Computed values

When the reaction cyclo[CH(SiI3)CHCHCHCH]* → cyclo[CH(SiI2)CHCHCHCH]* + I* on Si-terminated TiSi(210) (axes b < c < a) is calculated with harmonic transition-state theory on optB88-vdW//rev-vdW-DF2 (remark: the same calculation in rev-vdW-DF2 missed its lab check on barriers; the saddle is mainly another motion than the bond's breaking), the log10 of the forward rate constant in s⁻¹ at 200 °C is 11.3, the log10 of the forward rate constant in s⁻¹ at 300 °C is 11.3, the log10 of the forward rate constant in s⁻¹ at 400 °C is 11.3, the log10 of the reverse reaction rate per site in s⁻¹ at unit coverages and 300 °C is 1.4 and the common logarithm of the reaction probability per molecule striking the surface from the gas at 300 °C is 0.0. We ran r2SCAN+rVV10 on a free-standing (100) film of 3 cation layers cut from monoclinic (P21/c) Hf0.5Zr0.5O2 (Hf and Zr in alternate planes, bare) (remark: this method missed its lab check; it may have no barrier to the lower form; only metastable) and found that its Δd_1,2/d_bulk (cation layers counted from the higher-vacuum-level face) is -0.7 % and its Δd_2,3/d_bulk (cation layers counted from the higher-vacuum-level face) is -3.6 %.